Computed values

Compound	Symmetry	Case	Method	Remark	Result
amorphous oxide with a metal composition of In:Ga:Zn = 1:4:1	-	Ga atom (with a share of the trapped electrons; neighbours O at 1.93, 1.97, 2.05 and 2.09 Å; nearest metal Ga at 2.54 Å; 1.73 Å from the defect) at an O vacancy (charge 0; the missing O was bonded to 2 Ga; nearest metals Ga at 1.7 Å, Ga at 1.7 Å, Zn at 2.7 Å, Ga at 2.9 Å and Zn at 3.1 Å)	HSE06 ΔSCF on r²SCAN geometries	not checked against measurements; a learned potential made the glass	core-level Ga 2p binding-energy shift (relative to its element's mean in the defect-free film) -0.45 eV
amorphous Ga2O3	-	Ga atom (neighbours O at 1.90, 1.90, 1.93, 2.01 and 2.03 Å; nearest metal Ga at 2.86 Å; 3.57 Å from the defect) at an O vacancy (charge +2; the missing O was bonded to 3 Ga; nearest metals Ga at 1.4 Å, Ga at 2.0 Å, Ga at 2.3 Å, Ga at 2.7 Å and Ga at 3.3 Å)	LAK ΔSCF on r²SCAN geometries	not checked against measurements; a learned potential made the glass; without the cell's charged background, about 0.2 eV higher per unit of positive charge	core-level Ga 2p binding-energy shift (relative to its element's mean in the defect-free film) -0.03 eV
amorphous Al2O3 on amorphous In3GaZn2O8	-	Ga atom (bonded to 3 O at 1.83 to 1.90 Å and 1 N at 1.91 Å; bonded to the added N; 0.4 Å into the amorphous In3GaZn2O8 from the interface) at an O vacancy with added NH (charge 0; 1.1 Å into the amorphous In3GaZn2O8 from the interface) in a stack	HSE06 ΔSCF	atoms' shifts narrowly missed their lab check; one small model of the interface	core-level Ga 2p binding-energy shift (relative to the mean line inside the amorphous In3GaZn2O8 without the defect) -0.34 eV
gallium zinc oxide (amorphous, 1 Ga per 1 Zn)	-	Ga atom (neighbours O at 1.82, 1.83 and 1.93 Å; H at 1.63 Å; nearest metal Ga at 3.05 Å; 1.63 Å from the defect) at an O vacancy holding one H (charge +1; as H on metal; the missing O was bonded to 1 Ga and 2 Zn; nearest metals Ga at 1.7 Å, Zn at 2.0 Å, Zn at 2.2 Å, Zn at 2.9 Å and Zn at 3.8 Å)	r²SCAN ΔSCF	not checked against measurements; a learned potential made the glass; without the cell's charged background, about 0.2 eV higher per unit of positive charge	core-level Ga 2p binding-energy shift (relative to its element's mean in the defect-free film) 0.51 eV
amorphous In-Ga-Zn oxide (In:Ga:Zn = 1:2:1)	-	Ga atom (with a share of the trapped electrons; neighbours O at 1.84, 1.85 and 2.04 Å; nearest metal In at 2.71 Å; 2.52 Å from the defect) at interstitial H (charge -1; as a hydroxyl; nearest metals Ga at 2.4 Å, Ga at 2.5 Å, In at 3.1 Å, Ga at 3.3 Å and Ga at 3.3 Å)	HSE06 ΔSCF on r²SCAN geometries	not checked against measurements; a learned potential made the glass; metals trap two of the electrons, and in HSE06 such forms are almost never as stable as charge +1; includes a lasting rearrangement of the glass; without the cell's charged background, about 0.2 eV higher per unit of positive charge	core-level Ga 2p binding-energy shift (relative to its element's mean in the defect-free film) -0.51 eV
Si3N4 on the polar faces of Al0.25Ga0.75N	-	Ga atom (bonded to 1 H at 1.55 Å and 3 N at 1.98 to 1.99 Å; bonded to the added H; 0.7 Å into the Al0.25Ga0.75N from the interface at the metal face (0001) of Al0.25Ga0.75N) at interstitial H (charge -1; 0.9 Å into the amorphous Si3N4 from the interface at the metal face (0001) of Al0.25Ga0.75N) in a stack	HSE06 ΔSCF	atoms' shifts narrowly missed their lab check; one small model of the interface; a bond of the stack has broken	core-level Ga 2p binding-energy shift (relative to the same atom without the defect) -0.71 eV
pseudomorphic Al0.25Ga0.75N on GaN(0001)	-	Ga atom (bonded to 4 N at 1.92 to 1.95 Å; 3.8 Å from the defect's centre; 6.2 Å into the GaN from the interface at the Ga face (0001) of GaN) at interstitial H (charge -1; 2.9 Å into the GaN from the interface at the Ga face (0001) of GaN) in a stack	r²SCAN ΔSCF on HSE06 geometries	atoms' shifts narrowly missed their lab check; one small model of the interface; the alloy is an ordered stand-in	core-level Ga 2p binding-energy shift (relative to the mean line inside the GaN without the defect) -0.44 eV
a-InGaZnO4 model prepared by cooling at 3 K/ps	-	Ga atom (neighbours O at 1.82, 1.84, 1.88 and 1.89 Å; nearest metal Zn at 3.11 Å; 2.24 Å from the defect) at interstitial H (charge +1; as a hydroxyl; nearest metals Ga at 2.2 Å, Zn at 2.4 Å, Zn at 2.4 Å, Zn at 2.5 Å and In at 2.7 Å)	LAK ΔSCF on r²SCAN geometries	not checked against measurements; a learned potential made the glass; without the cell's charged background, about 0.2 eV higher per unit of positive charge	core-level Ga 2p binding-energy shift (relative to its element's mean in the defect-free film) 0.24 eV
Si3N4 on polar-face GaN	-	Ga atom (bonded to 3 N at 1.98 to 2.06 Å and 1 Ga at 2.61 Å; 1.8 Å from the defect's centre; 6.1 Å into the GaN from the interface at the Ga face (0001) of GaN) at an N vacancy (charge -1; 6.0 Å into the GaN from the interface at the N face (000-1) of GaN) in a stack	r²SCAN ΔSCF on HSE06 geometries	atoms' shifts narrowly missed their lab check; one small model of the interface	core-level Ga 2p binding-energy shift (relative to the mean line inside the GaN without the defect) -0.90 eV
a-Al2O3/a-InGaZnO4 stack	-	Ga atom (bonded to 3 O at 1.79 to 1.83 Å and 1 F at 1.91 Å; bonded to the added F; 0.4 Å into the amorphous InGaZnO4 from the interface) at an O vacancy with added F (charge +1; 0.9 Å into the amorphous Al2O3 from the interface) in a stack	PBEsol ΔSCF on HSE06 geometries	atoms' shifts narrowly missed their lab check; one small model of the interface; includes a wider rearrangement of the stack; atoms move off their sites	core-level Ga 2p binding-energy shift (relative to the same atom without the defect) 0.47 eV; initial-state part of the Ga 2p shift (relative to the same atom without the defect) 0.35 eV; final-state (screening) part of the Ga 2p shift (relative to the same atom without the defect) 0.12 eV
gallium zinc oxide (amorphous, 5 Ga per 1 Zn)	-	Ga atom (with a share of the trapped electrons; neighbours O at 1.87, 1.87 and 1.91 Å; nearest metal Ga at 2.41 Å; 1.45 Å from the defect) at an O vacancy (charge 0; the missing O was bonded to 2 Ga and 1 Zn; nearest metals Ga at 1.4 Å, Ga at 1.6 Å, Zn at 2.3 Å, Ga at 2.8 Å and Ga at 3.2 Å)	LAK ΔSCF on r²SCAN geometries	not checked against measurements; a learned potential made the glass	core-level Ga 2p binding-energy shift (relative to its element's mean in the defect-free film) -0.43 eV
gallium zinc oxide (amorphous, 2 Ga per 1 Zn)	-	Ga atom (neighbours O at 1.83, 1.84 and 1.87 Å; H at 1.59 Å; nearest metal Ga at 2.90 Å; 1.59 Å from the defect) at an O vacancy holding one H (charge +1; as H on metal; the missing O was bonded to 2 Ga and 1 Zn; nearest metals Ga at 1.7 Å, Zn at 2.0 Å, Ga at 2.5 Å, Zn at 2.9 Å and Ga at 3.1 Å)	HSE06 ΔSCF on r²SCAN geometries	not checked against measurements; a learned potential made the glass; includes a lasting rearrangement of the glass; without the cell's charged background, about 0.2 eV higher per unit of positive charge	core-level Ga 2p binding-energy shift (relative to its element's mean in the defect-free film) -0.18 eV
wurtzite GaN	P63mc	Rh on Ga's site, charge +2, atom: Ga with 4 N at 1.92 to 2.02 Å, 3.2 Å from the defect	PBEsol ΔSCF on r²SCAN geometries	such values missed their lab check, which had only other elements	core-level Ga 2p binding-energy shift (relative to the perfect crystal) 0.80 eV
Al2O3 on GaN(0001)	-	Ga atom (bonded to 3 N at 1.85 to 1.87 Å; 2.4 Å from the defect's centre; 1.8 Å into the GaN from the interface at the N face (000-1) of GaN) at an N vacancy (charge +3; 0.9 Å into the GaN from the interface at the N face (000-1) of GaN) in a stack	r²SCAN ΔSCF on HSE06 geometries	atoms' shifts narrowly missed their lab check; one small model of the interface; the glass has partly ordered; a final state kept from drawing electrons into an empty level	core-level Ga 2p binding-energy shift (relative to the same atom without the defect) 1.93 eV
amorphous oxide with a metal composition of In:Ga:Zn = 1:3:6	-	Ga atom (with a share of the trapped electrons; neighbours O at 1.90, 1.92 and 1.96 Å; nearest metal Zn at 2.43 Å; 3.41 Å from the defect) at interstitial H (charge -1; as a hydroxyl; nearest metals Ga at 2.5 Å, Zn at 2.5 Å, In at 3.0 Å, In at 3.0 Å and Ga at 3.0 Å)	HSE06 ΔSCF on r²SCAN geometries	not checked against measurements; a learned potential made the glass; it may ionize in a larger cell; metals trap two of the electrons, and in HSE06 such forms are almost never as stable as charge +1; without the cell's charged background, about 0.2 eV higher per unit of positive charge	core-level Ga 2p binding-energy shift (relative to its element's mean in the defect-free film) -0.98 eV
indium gallium oxide (amorphous, 1 In per 1 Ga)	-	nearest metal to an H on metal at an O vacancy holding one H (charge -1; with two electrons trapped on metals)	HSE06 ΔSCF on r²SCAN geometries	not checked against measurements; a learned potential made the glass; without the cell's charged background, about 0.2 eV higher per unit of positive charge; some sites may ionize in a larger cell; some sites aren't minima in HSE06; some sites include a lasting rearrangement of the glass; most sites are probably less stable than at charge +1	core-level Ga 2p binding-energy shift (relative to its element's mean in the defect-free film, mean over 18 sites where that is Ga) -0.14 eV; core-level Ga 2p binding-energy shift (relative to its element's mean in the defect-free film, lowest of 18 sites where that is Ga) -0.78 eV; core-level Ga 2p binding-energy shift (relative to its element's mean in the defect-free film, highest of 18 sites where that is Ga) 0.69 eV; core-level Ga 2p binding-energy shift (relative to its element's mean in the defect-free film, mean over the 14 sites where it's bonded to 3 O and 1 H) -0.12 eV; core-level Ga 2p binding-energy shift (relative to its element's mean in the defect-free film, mean over the 4 sites where it's bonded to 4 O and 1 H) -0.18 eV
amorphous oxide with a metal composition of In:Ga:Zn = 2:3:1	-	random atom, no defects introduced	HSE06 ΔSCF on r²SCAN geometries	not checked against measurements; a learned potential made the glass	core-level Ga 2p binding-energy shift (relative to its element's mean in the defect-free film, mean over 16 sites) 0.09 eV; core-level Ga 2p binding-energy shift (relative to its element's mean in the defect-free film, lowest of 16 sites) -0.47 eV; core-level Ga 2p binding-energy shift (relative to its element's mean in the defect-free film, highest of 16 sites) 0.52 eV; scatter (1σ) of the core-level Ga 2p binding-energy shift (over 16 sites) 0.28 eV; core-level Ga 2p binding-energy shift (relative to its element's mean in the defect-free film, mean over the 12 sites where it's bonded to 4 O) 0.07 eV; core-level Ga 2p binding-energy shift (relative to its element's mean in the defect-free film, mean over the 4 sites where it's bonded to 5 O) 0.15 eV
GaN(1-100) with an overlayer of SiO2	-	Ga atom (bonded to 2 N at 1.89 to 1.94 Å and 1 Ga at 2.46 Å; 2.8 Å from the defect's centre; 1.9 Å into the GaN from the interface) at an N vacancy with added 2 H (charge +3; 0.3 Å into the amorphous SiO2 from the interface) in a stack	HSE06 ΔSCF	atoms' shifts narrowly missed their lab check; one small model of the interface; atoms move off their sites; the passivant doesn't stay bonded at the defect; a lower structure may be missing	core-level Ga 2p binding-energy shift (relative to the same atom without the defect) 0.87 eV
amorphous Ga-Zn oxide (Ga:Zn = 1:2)	-	Ga atom (neighbours O at 1.80, 1.86 and 1.89 Å; H at 1.61 Å; nearest metal Zn at 2.52 Å; 1.61 Å from the defect) at an O vacancy holding one H (charge +1; as H on metal; the missing O was bonded to 2 Ga and 1 Zn; nearest metals Ga at 2.1 Å, Zn at 2.3 Å, Ga at 2.4 Å, Ga at 3.0 Å and Zn at 3.2 Å)	HSE06 ΔSCF on r²SCAN geometries	not checked against measurements; a learned potential made the glass; includes a lasting rearrangement of the glass; without the cell's charged background, about 0.2 eV higher per unit of positive charge	core-level Ga 2p binding-energy shift (relative to its element's mean in the defect-free film) 0.15 eV
monoclinic ZrO2	P21/c	Ga on Zr's site next to Hf on Zr's site, charge -1, atom: Ga with 6 O at 1.92 to 2.24 Å, part of the defect	HSE06 ΔSCF on r²SCAN geometries	such values missed their lab check, which had only other elements	core-level Ga 2p binding-energy shift (relative to Ga on Zr's site at charge -1) 0.01 eV
indium gallium oxide (amorphous, 1 In per 5 Ga)	-	Ga atom (neighbours O at 1.87, 1.87 and 1.91 Å; H at 1.62 Å; nearest metal Ga at 2.98 Å; 1.62 Å from the defect) at an O vacancy holding one H (charge -1; as H on metal; the missing O was bonded to 3 Ga; nearest metals Ga at 1.8 Å, Ga at 1.8 Å, Ga at 2.6 Å, Ga at 3.4 Å and Ga at 3.5 Å)	LAK ΔSCF on r²SCAN geometries	not checked against measurements; a learned potential made the glass; metals trap two of the electrons, and in HSE06 such forms are almost never as stable as charge +1; includes a lasting rearrangement of the glass; without the cell's charged background, about 0.2 eV higher per unit of positive charge	core-level Ga 2p binding-energy shift (relative to its element's mean in the defect-free film) 0.56 eV
SiO2 on the polar faces of Al0.25Ga0.75N	-	Ga atom (bonded to 3 N at 1.90 to 1.96 Å and 1 F at 1.99 Å; bonded to the added F; 0.9 Å into the Al0.25Ga0.75N from the interface at the metal face (0001) of Al0.25Ga0.75N) at a Ga dangling bond (backed by three N) with added F (charge 0; 0.2 Å into the Al0.25Ga0.75N from the interface at the metal face (0001) of Al0.25Ga0.75N) in a stack	PBEsol ΔSCF on HSE06 geometries	atoms' shifts narrowly missed their lab check; one small model of the interface	core-level Ga 2p binding-energy shift (relative to the mean line inside the Al0.25Ga0.75N without the defect) 0.60 eV; initial-state part of the Ga 2p shift (relative to the mean line inside the Al0.25Ga0.75N without the defect) 0.30 eV; final-state (screening) part of the Ga 2p shift (relative to the mean line inside the Al0.25Ga0.75N without the defect) 0.30 eV
amorphous In-Ga oxide (In:Ga = 3:1)	-	Ga atom (neighbours O at 1.82, 1.83, 1.83 and 1.94 Å; nearest metal In at 3.06 Å; 3.17 Å from the defect) at interstitial H (charge +1; as a hydroxyl; nearest metals Ga at 2.5 Å, In at 2.5 Å, Ga at 2.7 Å, In at 2.7 Å and Ga at 3.0 Å)	LAK ΔSCF on r²SCAN geometries	not checked against measurements; a learned potential made the glass; includes a lasting rearrangement of the glass; without the cell's charged background, about 0.2 eV higher per unit of positive charge	core-level Ga 2p binding-energy shift (relative to its element's mean in the defect-free film) 0.09 eV
CuAu-I ordered In0.5Ga0.5As	P-4m2	Ag replacing Ga (AgGa), In and Ga in alternate (001) planes (the real alloy is mostly random), charge 0, atom: Ga with 4 As at 2.42 to 2.49 Å, 4.3 Å from the defect	r²SCAN ΔSCF	such values missed their lab check, which had only other elements; the ground state's spin is unsure; one k-point can split like atoms by about 0.3 eV; less sure, as charge may have moved towards the hole	core-level Ga 2p binding-energy shift (relative to the perfect crystal) -0.20 eV; final-state (screening) part of the Ga 2p shift (relative to the perfect crystal) -0.04 eV